hydroxylated α-Al₂O₃(0001) surface with 15.3 bridging OH groups per nm², Si atom (bonded to 2 F, and to O of the surface) of intact adsorbed SiF2, surface concentration Γ = 0.73 nm⁻²; r²SCAN ΔSCF on r²SCAN+rVV10 geometries (remark: not checked against measurements); Si 2p3/2 core-level shift with respect to Si bound to 2 F atoms in gaseous SiF₂ -4.02 eV; Si 2p3/2 CLS in the initial-state approximation, relative to Si bonded to 2 F in an isolated SiF₂ molecule -2.03 eV; screening contribution to the Si 2p3/2 binding energy shift with respect to Si bound to 2 F atoms in gaseous SiF₂ -1.99 eV
adsorbate-free Ru(0001), C atom (bonded to 3 H and C; one of 2 alike) of intact adsorbed SiMe3(NEt2), surface concentration Γ = 0.99 nm⁻²; PBEsol ΔSCF on r²SCAN+rVV10 geometries (remark: not checked against measurements; the hole is probably overscreened in this small cell; a charge-transfer final state, so the main line may lie higher); core-level C 1s binding-energy shift (relative to C bonded to 3 H and C in gaseous SiMe3(NEt2), after adding the adsorbate-free surface's work function) 0.18 eV
Al/Rh-terminated RhAl(110) with adsorbed CH₂CCHCCH; RPBE//rev-vdW-DF2 (remark: the same calculation in rev-vdW-DF2 missed its lab check on binding energies); ΔG_ads (harmonic approximation, 200 °C, 10 Pa) -0.32 eV; ΔG_ads (harmonic approximation, 300 °C, 10 Pa) 0.00 eV; ΔG_ads (harmonic approximation, 400 °C, 10 Pa) 0.32 eV
Nb(110) with its terrace covered by 7.3 F per nm², etch step *NbF4 + *F → NbF5(g) (the Nb is an adatom, and takes F from the terrace), simulation cell with a 1.23 nm² cross-section parallel to the surface; r²SCAN+rVV10; net Bader charge on the reacting F atom at the saddle point -0.77 e
the reaction AlH(CH3)2Br* + ScBr2* → Al(CH3)2Br* + ScHBr2* on Al/Sc-terminated Al3Sc(111); r²SCAN+rVV10//rev-vdW-DF2 (remark: the same calculation in rev-vdW-DF2 missed its lab check; the saddle is only one stage's, and another may be higher; the barrier may be too low, as DFT didn't follow the whole path; DFT didn't follow the whole path; the top lies below the separated reactants or products); activation energy relative to the separately adsorbed reactants -0.04 eV
pair of neutral Ne and Ti atoms in vacuum, collision: head-on, energy: CM frame, electronic state: lowest found; scalar-relativistic MP2 (remark: not checked against measurements); minimum internuclear distance at a collision energy of 1 eV 1.974 Å; minimum internuclear distance at a collision energy of 3 eV 1.648 Å; minimum internuclear distance at a collision energy of 10 eV 1.364 Å; minimum internuclear distance at a collision energy of 30 eV 1.107 Å; minimum internuclear distance at a collision energy of 100 eV 0.810 Å; minimum internuclear distance at a collision energy of 300 eV 0.589 Å
*NH₃ → *NH₂ + *H on Mo(110) predosed with bromine to 6.2 atoms nm⁻², 1.12 nm² of surface per periodic cell; optB88-vdW//rev-vdW-DF2 (remark: the same calculation in rev-vdW-DF2 missed its lab check on clean surfaces' barriers); activation energy from the adsorbed reactant 1.08 eV; activation energy of the reverse reaction from the separately adsorbed products 1.64 eV; coverage-induced shift of the transition-state energy from its clean-surface value, both relative to the gas phase 0.22 eV
H-terminated Si(001)-(2×1) with a subsurface Ge neighbour (one atom, just below the reaction site), reaction PH3(g) + H* → PH2* + H2(g) (exchange with a surface group; the two bonds swap partners) at a surface Si atom, cell cross-section 2.36 nm² parallel to the surface; transition-state theory on RPBE//r²SCAN+rVV10 (remark: not checked against measurements); log rate (base 10, s⁻¹ per free site) with the gas at 1 Torr as the initial state, at 400 °C -14.2; log rate (base 10, s⁻¹ per free site) with the gas at 1 Torr as the initial state, at 600 °C -10.2; log rate (base 10, s⁻¹ per free site) with the gas at 1 Torr as the initial state, at 800 °C -7.6; log rate (base 10, s⁻¹ per free site) with the gas at 1 Torr as the initial state, at 1000 °C -5.9
anatase cell of 16 TiO₂ units in which yttrium replaces 1 of the titanium atoms and chlorine replaces 1 of the oxygen atoms, lowest-energy config. found, stress = 0, SG Pm, ideal anatase axes a ≤ b; r²SCAN+rVV10 (remark: not checked against measurements); lattice parameter a 3.803 Å; lattice constant b 3.835 Å; cell parameter along the c axis 9.727 Å; V/Z 35.46 Å3; largest departure of a unit-cell angle from 90° 0.6 °
rutile GeO₂, H in an interstitial position adjacent to Al incorporated on the Ge sublattice, q = 0; r2SCAN; Q_Ge (Bader, single atom at r = 3.6 Å from the defect centre) 2.59 e; Q_O (Bader, single atom at r = 4.6 Å from the defect centre) -1.30 e
hexagonal GaNi₂ [P6₃/mmc], r²SCAN geometry; r2SCAN (remark: the lattice has imaginary phonons at 295 K in one or more functionals); Fermi velocity averaged over the Fermi surface 5.03 ×10⁵ m/s
the reaction TaCl3* → TaCl2* + Cl* on ε-TaN(10-11); non-spin-polarized r²SCAN+rVV10//rev-vdW-DF2 in VASP (remark: the same calculation in rev-vdW-DF2 missed its lab check; these minima needn't be the lowest); forward barrier height from the neighbouring reactant-side minimum to the transition state 0.100 eV; reverse activation energy relative to the adjacent product-side local minimum 0.652 eV
δ-Al₃Ni₂, r²SCAN geometry; LAK; ρ₀λ product along a (constant mean free path approximation) 12.6 ×10⁻¹⁶ Ω m²; ρλ along the c axis at constant λ 21.5 ×10⁻¹⁶ Ω m²; resistivity scaling figure of merit ρλ (constant-λ approximation, from orientation-averaged σ) 14.7 ×10⁻¹⁶ Ω m²
gas-phase reaction AsMe2(tBu) → AsMe2 + tBu; a collision-limit estimate on r²SCAN-D4//PBE0-D3(BJ) (remark: not checked against measurements); log10 of the upper limit to the high-pressure-limit rate constant (s⁻¹) at 200 °C -2.9; log10 of the upper limit to the high-pressure-limit rate constant (s⁻¹) at 300 °C 1.1; log10 of the upper limit to the high-pressure-limit rate constant (s⁻¹) at 400 °C 3.9
gas-phase negative ion formation via e⁻ + IrOBr₂ → IrBr₂⁻ + O; CCSD(T)//ωB97X-D3(BJ) (remark: not checked against measurements; some of this molecule's thresholds have a large triples correction; includes a large, rough spin-orbit shift); thermodynamic threshold (T = 0 K) 1.19 eV
N-doped amorphous Ga-Zn-O (one N_O, Ga:Zn = 1:1), where the host O had one 1.83 Å bond to Ga and three bonds to Zn of 1.97, 2.07 and 2.31 Å; HSE06 (remark: a learned potential made the glass; not checked against measurements, and a related check on crystals missed; a single hole may be bound too weakly; one site in one model); donor ionization energy (+1/0) 1.43 eV; (0/-1) acceptor level below the conduction band 1.18 eV; (+1/0) donor level above the valence band 1.42 eV; acceptor ionization energy (0/-1) 1.67 eV
cubic AlPt [P2₁3], free-standing [110] nanowire (d = 0.46 nm), 8 atoms per unit cell, composition Al₄Pt₄, T = 300 K, transport along the wire axis; PBEsol on rescaled r²SCAN geometries (remark: not checked against measurements; partly reconstructed from the ideal cut; gapped, so only thermal carriers conduct and the value is very unsure); conductance in the ballistic limit 0.0227 G₀; ballistic conductance per unit area 0.0105 ×10¹⁵ S/m²; ratio of ballistic conductance per cross-sectional area to that of the bulk 0.0518; conductivity relative to bulk at the same constant relaxation time 0.0283
clean TiN (100) facet, reaction [C2H3O2]* + Mo(PhEt)2 → [C2H3O2]Mo(PhEt)* + PhEt (Mo(PhEt)2 = bis(ethylbenzene)molybdenum) at a full inhibitor layer of acetic acid (bound by AcOH → C2H3O2* + ½ H2; 5.6 per nm²), cell footprint 1.78 nm²; r²SCAN+rVV10 (remark: not checked against measurements); ΔE, separated reactants → adsorbed products 1.52 eV; reaction energy from the separated reactants to the separated products 2.01 eV
interstitial O in amorphous In-Ga-Zn oxide (In:Ga:Zn = 4:1:1), at a site where it rests at charge 0 as a peroxide ion, with O bonded to In at 2.21 Å, In at 2.24 Å, and O bonded to In at 2.16 Å, In at 2.19 Å, In at 2.36 Å, Fermi level at the conduction band minimum, against ½O2; HSE06 (remark: a learned potential made the glass; not checked against measurements, and a related check on crystals missed; a single hole may be bound too weakly; one site in one model; includes a lasting rearrangement of the glass); energy of formation for charge state -1 0.57 eV
monoclinic (P21/c) HfO2 with Sr on 6.25% of the cation sites and compensating vacancies on 3.12% of the O sites, clamped to the polar phase's (001) plane at 0% biaxial strain, in its own lowest orientation, one quasi-random Hf30Sr2O62 cell; r²SCAN+rVV10; effective coordination number of strontium 5.8; average bond distance of Sr to its bonded neighbors 2.396 Å; effective coordination number of hafnium 6.5; average bond distance of Hf to its bonded neighbors 2.118 Å; effective coordination number of oxygen 3.3; average bond distance of O to its bonded neighbors 2.123 Å
bare CoSi2(111), ending in a Si-Co-Si trilayer, reaction MoO2Cl2 → MoO2Cl* + Cl*, 1.10 nm² cell; rev-vdW-DF2//r²SCAN+rVV10 (remark: not checked against measurements; other bonds change too); ΔE, separated reactants → adsorbed products -2.61 eV
zinc-blende BN, Sb incorporated on the B sublattice, charge-neutral; HSE06 (remark: from a small supercell, whose images affect the defect strongly); shortest Sb–N distance around Sb (×3) 1.90 Å; stretching force constant between antimony and each of its 3 nearest nitrogen atoms 28.0 eV/Å²; distance between Sb and its 4th closest N neighbour 1.98 Å; spring constant along the line from antimony to the 4th closest nitrogen atom 17.8 eV/Å²
reaction Sn(OH)₄(g) + e⁻ → Sn(OH)₃⁻(g) + OH(g); PBE0-D3(BJ)//ωB97X-D3(BJ) (remark: not checked against measurements); thermodynamic threshold (T = 0 K) 0.73 eV
clean (111) surface of platinum, one impact of a neutral 14.3 eV Xe atom, incidence angle 45° from the surface normal, impact parameters 1.34 and 1.03 Å to two top-layer Pt atoms, slab at 0 K, depth measured from the topmost host atom, positive inward; r²SCAN molecular dynamics (remark: one trajectory, not a mean); depth z of the projectile 89.4 fs into the simulation -1.65 Å; depth z of the projectile 97 fs into the simulation -1.55 Å; depth z of the projectile 131.4 fs into the simulation -1.72 Å; depth z of the projectile 173.1 fs into the simulation -2.54 Å; depth z of the projectile 213 fs into the simulation -3.45 Å; depth z of the projectile 253.1 fs into the simulation -4.36 Å